[hybrid DFT (HSE06)] monoclinic Mo2MgCuBa2F14 (C2/c, #15): calculated minimum vertical gap between the valence and conduction bands = 2.38 eV
[DFT (r2SCAN)] TiNi6Zn (P4/mmm): magnitude of C_Q(Zn) = 2.25 MHz, maximum zinc nuclear quadrupole resonance (NQR) frequency = 0.674 MHz
[DFT (r2SCAN)] CeCo4B (P6/mmm): heat of formation = -0.19 eV atom⁻¹
[DFT (r2SCAN)] tetragonal Ni4Ca2Ge3Sb (P-4m2, #115): average QTAIM atomic volume of Ca = 13.3 Å^3, average QTAIM atomic volume of Ni = 15.6 Å^3, average QTAIM atomic volume of Ge = 19.5 Å^3, average QTAIM atomic volume of Sb = 22.6 Å^3
[DFT (r2SCAN)] monoclinic Ca-Ir-Zn-In compound CaIrZnIn (C2/m, #12): Ca 3d contribution to N(E_F) in states per eV per Ca atom = 0.35, Ir 5d contribution to N(E_F) in states per eV per Ir atom = 0.53, Zn 3d contribution to N(E_F) in states per eV per Zn atom = 0.015, In 5s contribution to N(E_F) in states per eV per In atom = 0.079, In 5p contribution to N(E_F) in states per eV per In atom = 0.55
[DFT (r2SCAN)] orthorhombic KAlH2 (potassium aluminum hydride) (Cmcm, #63): Pugh ratio (K/G) = 1.64, longitudinal wave velocity = 4.95 km/s, v_t = 2.87 km/s, Debye-averaged speed of sound = 3.19 km/s, T_Debye = 354 K, minimum lattice thermal conductivity κ_min = 0.83 W m-1 K-1
[r2SCAN+rVV10] tetragonal Tl2Cs3I2Br5 (I4/mmm, #139): imaginary part of the interband dielectric function at 3 eV = 1.5, imaginary part of the interband dielectric function at 5 eV = 1.0
[r2SCAN+rVV10] tetragonal Ca2Ba2SbAsO (I4mm, #107): electric field gradient (EFG) V_zz at calcium nuclei = -4.21 ×10²¹ V/m², asymmetry parameter of the electric field gradient at Ca = 0.04, magnitude of C_Q(Ca) = 4.15 MHz, maximum calcium nuclear quadrupole resonance (NQR) frequency = 0.890 MHz, electric field gradient (EFG) V_zz at antimony nuclei = 2.56 ×10²¹ V/m², asymmetry parameter of the electric field gradient at Sb = 0.00